Simulation summary

- orthorhombic ordered TaW0.5Mo0.5Si4 [#35], under biaxial strain of -3% in the (100) plane: MACE-MPA-0 (machine-learned potential) ΔE vs. the undeformed cell 51.84 meV atom⁻¹, mean in-plane stress (negative in compression) -21.05 GPa
- trigonal Co3Fe [#164], P-3m1-ordered, unlike-pair fraction 25%: DFT (LDA) DOS near E_F (about ±0.4 eV) 1.081 states/eV per atom, spin polarisation of the electronic states near the Fermi level -61.64 %, maximum site-projected spin moment 2.536 μB
- orthorhombic O4SnZr [#65], under biaxial strain of -1% in the (010) plane: rigid-ion Morse (force field) ΔE vs. the undeformed cell 4.790 meV atom⁻¹, mean in-plane stress (negative in compression) -6.323 GPa
- trigonal ordered Sc0.5Al0.5N [#156], -2.4% [11-20] uniaxial strain: DFT-PBEsol a 3.317 angstrom, c 5.188 angstrom, density ρ 3.406 g/cm³, average nearest-neighbor distance 1.934 angstrom, min. N–1NN distance 1.882 angstrom, longest N bond length in the first coordination shell 2.145 angstrom
- tetragonal Ca2O6SnTi [#123], P = 3 GPa: DFT-r2SCAN V/N 12.1 Å³/atom
- hexagonal S2Te2TiW [#187]: DFT (LDA) computed energy band gap 0.00 eV
- trigonal Al2NP [#164]: DFT (LDA) (remark: doubtful: it includes the strain energy of another functional's geometry) formation energy from the elements -0.48 eV/atom
- monoclinic ordered Zr0.5Ti0.5O2 [#13], under biaxial strain of -1.2% in the (001) plane: PET-OMat-S (machine-learned potential) V/N 13.1 Å³/atom